We ran PBEsol on the neutral O interstitial (O$_\text{i}$) in tetragonal In$_2$ZnZr$_3$ (P4/mmm, No. 123) (24-atom cell, from the pure elements) and found that its defect formation energy is -3.48 eV.

When a neutral Al-on-B antisite (Al$_\text{B}$) in tetragonal Al$_3$B$_2$Ru$_4$ (P4/mmm, No. 123) (36-atom cell) is calculated with PBEsol, the N(E) within ~0.4 eV of E$_F$ is 0.314 states/eV per atom.